Calculated properties

MoNbSe4 (No. 8), 2D sheet, 2-layer slab by DFT (PBE) → electron work function 5.48 eV
Ru2GeSi (P21), Co substituting for Ru (next to 3 Ge, 6 Ru and 4 Si), 1 in 16 by MACE-MPA-0 (machine-learned potential) → ΔE_sub 0.28 eV
PbMg (No. 12) by DFT (PBEsol) → density of states within about 0.2 eV of the Fermi energy 0.429 states/eV per atom, ⟨vF⟩ 9.337 10⁵ m/s
zinc-blende Sn0.5Ge0.5, (110) slab, slab thickness 10.8 Å, H-passivated by PBE+D3 → calculated bandgap 0.51 eV
YCl (R-3m) by MACE-MPA-0 (machine-learned potential) (remark: doubtful: it includes the strain energy of another functional's geometry) → formation energy -1.60 eV per atom
WMoTe4 (Cm), Cr substituting for W, 1 in 6 by rVV10 → calculated largest energy gap near the Fermi level 0.376 eV, calculated electronic gap between occupied and empty levels 0.376 eV
chalcopyrite silver aluminum ditelluride by SCAN (remark: doubtful: it includes the strain energy of another functional's geometry) → formation energy -0.38 eV per atom
Al4ZrBaSi2Ge2 (No. 10) by DFT (PBE) (remark: doubtful: the k-mesh, or the interpolation on it, may be too coarse) → density of states within about 0.4 eV of the Fermi energy 0.379 states/eV per atom
GaInSSe (No. 160) by HSE06@PBE → calculated bandgap 1.11 eV
Ta2Mo2SSe7 (P3m1), neutral Ta vacancy (next to 3 S and 3 Se), 36-atom cell, from the pure elements by r2SCAN+D3(BJ) → defect formation enthalpy ΔHf 4.26 eV
IrCoCdSi (P4mm) by DFT (PBEsol) → magnetic moment 0.05 Bohr magnetons per atom
Al12WNbTa2 (No. 47), Zn_Al (site 1 of 6), 1-in-24 replacement by DFT (PBE) (remark: doubtful: it includes the strain energy of another functional's geometry) → ΔE_sub -0.26 eV